Within transition-state theory on RPBE//r²SCAN+rVV10, the reaction H2(g) + F* → H* + HF(g) (exchange with a surface group; the two bonds swap partners) at a surface Si atom on F-covered Si(111) (surface cell area 1.15 nm²) (remark: not checked against measurements) is found to have a common logarithm of the barrier-crossing frequency per free site, in s⁻¹, from the gas at 1 Torr and 400 °C of -13.0, a common logarithm of the barrier-crossing frequency per free site, in s⁻¹, from the gas at 1 Torr and 600 °C of -9.0, a common logarithm of the barrier-crossing frequency per free site, in s⁻¹, from the gas at 1 Torr and 800 °C of -6.5 and a common logarithm of the barrier-crossing frequency per free site, in s⁻¹, from the gas at 1 Torr and 1000 °C of -4.7.